Crystal  Space group  Case  Theory  Result
beta-K2Te2  P63/mmc  -  r2SCAN+rVV10  ε_s 6.8
ZnBa2O2Te  P4/mmm, #123  -  r²SCAN  enthalpy of formation -2.13 eV per atom
GaInBeF4  Pnma, #62  -  r²SCAN  cell volume per atom 16.5 A^3/atom
rock-salt CaO  -  temperature: 300, bands: hse06, carriers: holes, doping: 19  strained cells' stresses (r2SCAN)  longitudinal elastic constant c_l (input to AMSET) 226 GPa
Be5Ti  P6/mmm, #191  -  r²SCAN  computed band gap E_g 0.00 eV
SrCaSi  Pnma  gap: HSE06, wavelength: 589, thickness: 500  r2SCAN with independent particles and HSE06's gap, where absorption reaches 1 per μm  absorption onset (α = 1 μm⁻¹) 0.88 eV
BiCs2H  Cmcm, #63  -  r²SCAN  computed Kane parameter E_p for the transition across the lowest direct bandgap 0.00 eV; computed absorption onset relative to the band gap 0.40 eV
MoBa2O4  I4/mmm, #139  -  r²SCAN  enthalpy of formation -2.71 eV per atom
GaZnLi  P-6m2, #187  -  GGA-PBEsol  cell volume per atom 15.2 A^3/atom
AuTlGe2Br4  I4/mcm, #140  -  r2SCAN+rVV10  enthalpy of formation -0.42 eV per atom
GeBrF  Pnma, #62  -  rev-vdW-DF2  net spin moment 0.00 μ_B/atom
InBiTe3  P2_1/m, #11  -  r2SCAN+rVV10  enthalpy of formation -0.32 eV per atom
Zn2Ca  Imma, #74  -  GGA-PBEsol  minimum eigenvalue of the electron-phonon resistivity tensor ρ_e-ph at 300 K 17.81 micro-ohm cm; ratio of the resistivity along the least conductive direction to that along the most conductive 1.33; ρ(300 K) for 8 nm × 8 nm wire 35.0 micro-ohm cm
brucite MgO2H2  P-3m1, #164  -  r2SCAN+rVV10  computed band gap E_g 5.26 eV
PtLi2H6  Fm-3m, #225  -  r2SCAN+rVV10  computed minimum direct band gap 4.88 eV
Ac2La4B2N7  C2/m, #12  -  r2SCAN+rVV10  theoretical density 7.71 g/cm^3; formation energy ΔE_cp relative to the most competing phases 21 meV atom⁻¹; energy of cohesion 6.24 eV per atom; density of states at the Fermi energy 0.07 per eV per atom
MnLuC2  Pnma, #62  -  r²SCAN  G-modulus 97.2 GPa; Young's modulus (Y) 244 GPa
ThSbTe  P4/nmm, #129  -  r²SCAN  planar-surface α_s 54 %; negative of the ratio of the real to the imaginary part of the permittivity at 633 nm 0.00; reflectance R at λ = 633 nm 30 %; daylight transmittance at a film thickness of 10 nm 43 %
In3SbTe2  P-3m1, #164  -  r2SCAN+rVV10  enthalpy of formation -0.31 eV per atom
SbO2(OH)  Fdd2  -  r²SCAN  cell volume per atom 14.0 A^3/atom
Pd9SrSi2P3  P6_3/mmc, #194  -  r²SCAN  cell volume per atom 16.9 A^3/atom
MgB  P6_3/mmc, #194  -  GGA-PBEsol  resistivity ρ at 300 K 6.8 micro-ohm cm
TiRbF5  C2/m, #12  -  r²SCAN  ε_inf 2.31; lowest optical phonon frequency at Γ 69 cm^-1; maximum zone-center phonon frequency with LO-TO splitting 753 cm^-1; lowest polar transverse optical phonon frequency ω_TO 69 cm^-1; static birefringence Δn(0) 4.09
MoLa2O6  I-42m, #121  -  r2SCAN+D4  lowest optical phonon frequency 46 cm^-1; maximum zone-center phonon frequency with LO-TO splitting 972 cm^-1; total hyperbolic bandwidth 414 cm^-1
CuCaLi6  P4/mmm, #123  -  r²SCAN  theoretical density 1.44 g/cm^3; formation energy ΔE_cp relative to the most competing phases 95 meV atom⁻¹; energy of cohesion 1.86 eV per atom; density of states at the Fermi energy 0.44 per eV per atom
HoThSbO2  P4/mmm  -  r²SCAN  cell volume per atom 19.7 A^3/atom
CaIrIn4  Pmma  -  r²SCAN  enthalpy of formation -0.47 eV per atom
Ta2BaLi2O7  I4/mmm, #139  -  r²SCAN  electron effective mass for density of states calculations 1.18 m_e; effective electron mass m_n* in the direction of lowest mass 0.31 m_e; energy of the next band above the CBM at the same k-point, relative to the CBM 0.09 eV; hole density-of-states effective mass 3.61 m_e; m_h* along the lightest direction 2.00 m_e; effective hole mass m_h* along the direction of largest mass 5.71 m_e
beta-K2CO3  C2/c, #15  -  r²SCAN  net spin moment 0.00 μ_B/atom
BeLiI3  C2/m, #12  -  HSE06  computed minimum direct band gap 5.12 eV
Ga10NiLa2  I4/mmm, #139  -  r²SCAN  net spin moment 0.00 μ_B/atom
Li2MgPdO3  Pmmn  -  r²SCAN  theoretical density 4.47 g/cm^3; formation energy ΔE_cp relative to the most competing phases 38 meV atom⁻¹; energy of cohesion 4.38 eV per atom